Simulation summary

* Li3Bi (space group P63/mmc), (0001) surface, 4.3 Å film: r2SCAN+D3(BJ) ionization potential (IP) 3.0 eV; vs experimental value: Li3Bi (Fm-3m): ionisation energy 3.6 eV (photoemissive threshold)
* hexagonal ThIrCd (space group P-62m, hexagonal): optB88-vdW (remark: doubtful: it includes the strain energy of another functional's geometry) ΔHf -0.7 eV/atom
* orthorhombic TiSnSi₂O₈ (space group Immm, orthorhombic): r²SCAN computed largest eigenvalue gap in the neighborhood of the Fermi level 2.282 eV, computed occupied-unoccupied gap 2.282 eV
* trigonal ordered Mg₀.₅Zn₀.₅O (space group P3m1, trigonal), neutral Mg interstitial (Mgᵢ), vs. pure elements, 36 atoms/cell: MACE-MPA-0 (machine-learned potential) defect formation energy 1.2 eV